Calculated properties

crystal & symmetry & case & functional & result \\
\hline
tetragonal lanthanum gallium selenide (La$_{5}$GaSe$_{8}$) & I$\bar{4}$ & free holes & HSE06 + spin-orbit coupling & Seebeck coefficient at 600 K (doping 1e+18 per cm³) 626 μV/K; Seebeck coefficient at 600 K (doping 1e+19 per cm³) 428 μV/K; Seebeck coefficient at 600 K (doping 1e+20 per cm³) 234 μV/K; Seebeck coefficient at 600 K (doping 1e+21 per cm³) 65 μV/K \\
hexagonal perovskite BaNiO₃ & - & - & r²SCAN+U + spin-orbit coupling & undoped Seebeck coefficient (900 K) 39 μV/K \\
perovskite HoVO$_{3}$ & - & at 300 K & r²SCAN+U & frequency below which heat is carried in 100 nm grains (50%) 78 cm-1; frequency below which heat is carried in 100 nm grains (90%) 314 cm-1 \\
orthorhombic hafnium tin sulfide (HfSnS$_{3}$) & Pnma & at 600 K & r²SCAN+rVV10 & lattice thermal conductivity (b) 2.1 W/(m K) \\